DFT results

Formula & Space group & System & Method & Remark & Surface energy σ [J m-2] \\
\hline
cubic MgCu$_2$In & Fm$\bar{3}$m, No. 225 & (110) facet, 6.6 Å thick film & LDA & doubtful: it includes the strain energy of another functional's geometry & 1.24 \\